{"formula": "CsRb3Ir2Cl2Br10", "sg": "Pmm2, orthorhombic", "xc": "r²SCAN", "formation energy [eV per atom]": -1.29}
{"formula": "SrPtGa", "sg": "P-6m2, hexagonal", "case": "neutral Ga vacancy defect (Vac_Ga), 24-atom cell", "xc": "r²SCAN", "mean outward shift of the defect site's first shell of neighbours [Å]": 0.096, "largest shift of a host atom [Å]": 0.096}
{"formula": "La3Zn2Sn2", "sg": "Immm, orthorhombic", "case": "neutral Sn self-interstitial (Sn_i), 35-atom cell, from the pure elements", "xc": "BEEF-vdW", "remark": "doubtful: it includes the strain energy of another functional's geometry", "formation energy [eV]": 0.19}
{"formula": "In4As3PS4", "sg": "Cm, monoclinic", "xc": "GGA-PBEsol", "mean distance from As to its 3 nearest neighbours [Å]": 2.558, "mean distance from P to its 3 nearest neighbours [Å]": 2.456}